Compound; Symmetry; Theory; Result
thallous chloride; Cmcm; r2SCAN+rVV10; "hole density of states mass 0.89 m_e; effective density of valence states at 300 K 2.1e+19 per cm³; distance to the next valence band 0.11 eV"
In2S3; Cm; r2SCAN+rVV10; "hole density of states mass 3.8 m_e; effective density of valence states at 300 K 1.9e+20 per cm³; distance to the next valence band 0.19 eV"
copper chromium thiophosphate; P2_1/c; r2SCAN+rVV10; "hole density of states mass 3.7 m_e; effective density of valence states at 300 K 1.8e+20 per cm³; distance to the next valence band of its spin 0.04 eV"
C6H6MnN4S2; P2_1/c; r2SCAN+rVV10; "hole density of states mass 13 m_e; effective density of valence states at 300 K 1.2e+21 per cm³; distance to the next valence band of its spin 0.00 eV"
TmPaS4; P2/m; r2SCAN+rVV10; "hole density of states mass 1.7 m_e; effective density of valence states at 300 K 5.7e+19 per cm³; distance to the next valence band 0.50 eV"
gallium aluminum telluride (Ga2AlTe3); C2/m; r2SCAN+rVV10; "hole density of states mass 2.2 m_e; effective density of valence states at 300 K 7.9e+19 per cm³; distance to the next valence band 0.14 eV"
GdSeAt; Pmmn; r2SCAN+rVV10; "hole density of states mass 1.4 m_e; effective density of valence states at 300 K 4e+19 per cm³; distance to the next valence band of its spin 0.03 eV"
delta-calcium tellurite; -; r2SCAN+rVV10; "hole density of states mass 2.7 m_e; effective density of valence states at 300 K 1.1e+20 per cm³; distance to the next valence band 0.05 eV"
SnTe2S6; C2/m; r2SCAN+rVV10; "hole density of states mass 4.6 m_e; effective density of valence states at 300 K 2.4e+20 per cm³; distance to the next valence band 0.02 eV"
IrSe2; P-1; r2SCAN+rVV10; "hole density of states mass 2.0 m_e; effective density of valence states at 300 K 6.9e+19 per cm³; distance to the next valence band 0.69 eV"
C7H14ClN10O6Sm; P-1; r2SCAN+rVV10; "hole density of states mass 14 m_e; effective density of valence states at 300 K 1.3e+21 per cm³; distance to the next valence band 0.04 eV"
CaHPO3·H2O; P2_1/c; r2SCAN+rVV10; "hole density of states mass 11 m_e; effective density of valence states at 300 K 9.2e+20 per cm³; distance to the next valence band 0.00 eV"
In(SH)Se; Cmc2_1; r2SCAN+rVV10; "hole density of states mass 1.9 m_e; effective density of valence states at 300 K 6.8e+19 per cm³; distance to the next valence band 0.12 eV"
C12H10O2PbS2; P2_1/c; r2SCAN+rVV10; "hole density of states mass 3.0 m_e; effective density of valence states at 300 K 1.3e+20 per cm³; distance to the next valence band 0.00 eV"
α-zirconium(II) iodide; P2_1/m; r2SCAN+rVV10; "hole density of states mass 1.3 m_e; effective density of valence states at 300 K 3.8e+19 per cm³; distance to the next valence band 0.20 eV"
lithium chloride (LiCl5); Cm; r2SCAN+rVV10; "hole density of states mass 5.2 m_e; effective density of valence states at 300 K 3e+20 per cm³; distance to the next valence band 0.35 eV"